Computed values

1. Nb3V2O6 in #193: r²SCAN+U magnetization M 0.0 μB per atom
2. HgHf3Te6 in #160: r²SCAN+rVV10 magnetization M 0.0 μB per atom
3. CuB6Se2 in #41: r2SCAN magnetization M 0.0 μB per atom
4. W3B2 in #65: PBEsol magnetization M 0.0 μB per atom
5. TiRu4Si3 in #141: r2SCAN magnetization M 0.0 μB per atom
6. Zr7Ti2O9 in #189: r²SCAN+U magnetization M 0.0 μB per atom
7. MgBe2Se3 in #9: r2SCAN magnetization M 0.0 μB per atom
8. Mg5Pd5Sb in #160: r²SCAN+rVV10 magnetization M 0.0 μB per atom
9. Fe3Pt in #123: r2SCAN magnetization M 2.3 μB per atom [experiment: Fe3Pt (Cu3Au (L1_2) type, ordered, Pm-3m): saturation moment per atom 2.2 μB (extrapolated to 0 K, magnetization)]
10. Si2C5 in Pna21: r2SCAN magnetization M 0.0 μB per atom
11. DyMg2Rh3 in #139: r2SCAN (remark: 4f moments left out) magnetization M 0.0 μB per atom
12. Be2(NH3)B2N2F4 in R3: r²SCAN+rVV10 magnetization M 0.0 μB per atom
13. TlPbCuGeO4 in P21/c: r²SCAN+U magnetization M 0.0 μB per atom
14. Zr3Nb3C in #227: r2SCAN magnetization M 0.0 μB per atom
15. Mg2NiZnGeSi in #25: r2SCAN magnetization M 0.0 μB per atom
16. ordered Ga0.8Al0.2 in #87: PBEsol magnetization M 0.0 μB per atom
17. TlBaAg2Cu2Se4 in Cmm2: r2SCAN (remark: the magnetic order is undecided) magnetization M 0.1 μB per atom
18. Sm4Ni10As7 in #174: r²SCAN+rVV10 (remark: 4f moments left out) magnetization M 0.0 μB per atom
19. InGaAl2N4 in #115: r2SCAN magnetization M 0.0 μB per atom
20. SrV2O5 in Pmmn: r²SCAN+U magnetization M 0.0 μB per atom
21. ordered Zr0.5Ti0.5O2 in #7: r²SCAN+rVV10 magnetization M 0.0 μB per atom
22. PtSnS in #198: r2SCAN magnetization M 0.0 μB per atom
23. LiAg2SbS4 in #121: r2SCAN magnetization M 0.0 μB per atom
24. Cu3HgZn2GaSiTe8 in P222: HSE06 magnetization M 0.0 μB per atom
25. Tb4Ti3O12 in R-3: r2SCAN (remark: 4f moments left out) magnetization M 0.0 μB per atom
26. Hg2GeTe4 in #121: r²SCAN+rVV10 magnetization M 0.0 μB per atom
27. Ho2Mg3Ga6Al9 in #166: r2SCAN (remark: 4f moments left out) magnetization M 0.0 μB per atom
28. Zn8Se7S in F-43m: HSE06 magnetization M 0.0 μB per atom
29. CeC in Fm-3m: r2SCAN magnetization M 0.0 μB per atom
30. Ca3ZrTi2Si3O15 in #15: PBE0 magnetization M 0.0 μB per atom
31. Zn2Si2AsP3 in C2: r2SCAN magnetization M 0.0 μB per atom
32. ThTi3O8 in P2/c: HSE06 magnetization M 0.0 μB per atom